Task: estimate the r2SCAN with HSE06 band edges result for Na2Ge3P3 in C2/m.
Answer: p type limit above valence band 0.01 eV and n type limit below conduction band 0.41 eV

Q: What does r2SCAN+rVV10 with HSE06 band edges give for an oxygen vacancy (VO) in SrBi2O4 in C2/m (atomic position 4i: 0.33, 0, 0.58) (remark: further charges may be stable)?
A: The transition level above valence band (+2/+1) is 2.24 eV, the transition level below conduction band (+2/+1) is 1.49 eV, the transition level above valence band (+1/0) is 2.25 eV and the transition level below conduction band (+1/0) is 1.48 eV.

Q: What does r2SCAN with HSE06 band edges give for a carbon substitutional on aluminum (CAl) in C54 RuAl2 (remark: further charges may be stable)?
A: The unpaired electrons (charge -1) is 0.00 and the unpaired electrons (charge -2) is 1.

Task: estimate the HSE06 result for a complex of a silicon vacancy and a magnesium substitutional on silicon (VSi–MgSi) in 4H-silicon carbide (remark: Mg_Si–v_Si(0) can rearrange into a lower defect; Mg_Si–v_Si can rearrange into a lower defect; v_Si can rearrange into a lower defect).
Answer: binding energy (positive if they attract) (between neutral defects) 1.21 eV

Task: estimate the r2SCAN result for a neutral scandium vacancy (VSc) in Sc7Ga2Te2 in Imm2 (scandium-rich environment, lattice site 4d at (x, y, z) = (0, 0.13, 0.4)).
Answer: formation energy 1.58 eV

Task: estimate the r2SCAN+rVV10 result for Cd4TeSe2S(102) in I-42m (terminated by Cd4TeSe2S over Cd4TeSe2S, from the bulk band edges).
Answer: electron affinity 4.80 eV

Task: estimate the r2SCAN result for the (001) surface of CoNi3Si4 in P21/m (ending in Si over Ni, Ni, Si, Si and Co).
Answer: surface energy 1.94 J/m²

Task: estimate the r2SCAN result for inverse perovskite Ti3InC(111) (terminated by C over Ti3In and, on the other side, terminated by Ti3In over C).
Answer: mean surface energy 2.43 J/m² and mean tensile surface stress averaged over directions 1.2 N/m

Task: estimate the HSE06 result for a complex of an oxygen vacancy and an yttrium substitutional on hafnium (VO–YHf) in ordered Hf0.5Zr0.5O2 in Pc (alloy in an ordered configuration) (remark: the host may rearrange around Y_Hf(+1)).
Answer: binding energy (positive if they attract) (Fermi level at the host's own trapped hole's level) 0.28 eV

Task: estimate the r2SCAN result for AgAsS(010) in Pnma (terminated by half a plane of AgAsS over AgAsS, from the bulk band edges).
Answer: ionization energy 4.70 eV

Q: What does r2SCAN give for Ba2SmCu3O6 in P4/mmm?
A: The volume is 14.9 Å³ per atom.

Q: What does r2SCAN with HSE06 band edges give for Mg vacancy in Mg6SeS5 in C2/m (site 8j at 0.24 0.33 0.75, in the growth that favours it most)?
A: The formation energy with Fermi level in mid gap is 0.46 eV.

Q: What does HSE06 give for a magnesium substitutional on indium (MgIn) in InGa2N3 in Cmc21?
A: The transition level above valence band (0/-1) is 0.09 eV and the transition level below conduction band (0/-1) is 2.07 eV.

Q: What does r2SCAN give for Ca2NiSn6(100) in Amm2 (terminated by Ca2Sn2 over NiSn4)?
A: The work function is 3.20 eV.

Q: What does HSE06 give for the (100) surface of C14H14Cl2N4Pb in P2/c (ending in half a plane of Cl over half a plane of Pb, H, half a plane of Cl and C, from the bulk band edges)?
A: The ionization energy is 6.68 eV.

Q: What does HSE06 give for a complex of a scandium substitutional on hafnium and a barium substitutional on hafnium (ScHf–BaHf) in monoclinic hafnium oxide?
A: The binding energy (positive if they attract) (Fermi level at mid-gap) is -0.21 eV and the binding energy (positive if they attract) (Fermi level at the conduction band's bottom) is -0.21 eV.

Q: What does DD-RSH-CAM give for interstitial hydrogen (H(i)) in ordered Sc0.25Ga0.75N in Cm?
A: The transition level above valence band (+1/-1) is 3.18 eV and the transition level below conduction band (+1/-1) is 0.56 eV.

Task: estimate the HSE06 result for interstitial hydrogen (H(i)) in cubic barium fluoride.
Answer: transition level above valence band (+1/-1) 5.74 eV and transition level below conduction band (+1/-1) 3.02 eV

Q: What does r2SCAN give for Mn5GaSe8(111) in F-43m (terminated by half a plane of Se over Se and 3 Mn)?
A: The work function is 5.42 eV.

Q: What does r2SCAN give for a complex of a phosphorus substitutional on tellurium and an aluminum substitutional on zinc (PTe–AlZn) in zinc-blende ZnTe?
A: The lowest energy found relative to the nearest pair (charge 0, 5.07 Å apart) is 0.28 eV.

Task: estimate the r2SCAN result for WSiO5(110) in C2/c (terminated by Si over 2 O).
Answer: surface energy 0.98 J/m²

Q: What does r2SCAN with HSE06 band edges give for S on F's site in Mg2(SeO3)F2 in Pnma (in the growth that favours it most)?
A: The formation energy with Fermi level in mid gap is 4.97 eV.

Task: estimate the r2SCAN with HSE06 band edges result for Ga on Ti's site in baddeleyite-type TiO2 in P21/c.
Answer: zero phonon line (electron capture at charge 0) 3.40 eV, relaxation energy (electron capture at charge 0) 0.74 eV, mean phonon energy (electron capture at charge 0) 60 meV, lower bound on the Huang Rhys factor (electron capture at charge 0) 12.5, classical barrier to nonradiative capture (electron capture at charge 0) 2.37 eV and emission peak if radiative (electron capture at charge 0) 2.65 eV

Q: What does r2SCAN with HSE06 band edges give for an oxygen vacancy (VO) in Ba2Ga6O11 in Pnnm (8h site at (0.18, 0.55, 0.16)) (remark: further charges may be stable)?
A: The emission width at 300 K (hole capture at charge 0) is 0.69 eV.